DFT results

Compound, Symmetry, Theory, E_f [eV per atom]
Ag2CdSnSeS3, Cm, r2SCAN+rVV10, -0.4
Ba2YIn2O3, P4/nmm, r2SCAN, -2.4
CsAlTe2, I-42d, HSE06+D3, -0.9
Ga2Al2GeSb2Te, P222, r2SCAN, -0.2
Hg2Au2O7, Fd-3m, r2SCAN, -0.1
Ge4Te3Se4, P-1, r2SCAN+rVV10, -0.1
CaZnMn2N4, R3m, r2SCAN, -0.5
Cu2Ge3O8, C2/m, r2SCAN+U+rVV10, -1.5
MgSnN2, P-4m2, r2SCAN+rVV10, -0.5
Li2ZnMo2O8, R3, r2SCAN+U, -2.0
Th5N6, Cmcm, r2SCAN, -1.7
MnPdHg, I4mm, r2SCAN, -0.3
MoB2S4, P-6, r2SCAN+rVV10, -0.7
CuGa2Si4O12, C2, r2SCAN+U+rVV10, -2.6
Ag2Nb3Se6, Pbcn, r2SCAN, -0.8
Li2CdSiSe4, P-421m, r2SCAN, -0.9